At the transition-state theory on RPBE with PBEsol's prefactor level, a single Sb adatom at a triangular-microfacet step edge (B step) on the (111) face of Rh (remark: the same calculation in r2SCAN+rVV10 missed its lab check on barriers) shows a Γ_hop per path on the terrace at 25 °C of 3.3e+08 s⁻¹, a Γ_hop per path on the terrace at 100 °C of 1.9e+09 s⁻¹, a Γ_hop per path on the terrace at 250 °C of 1.4e+10 s⁻¹ and a Γ_hop per path on the terrace at 400 °C of 4.3e+10 s⁻¹.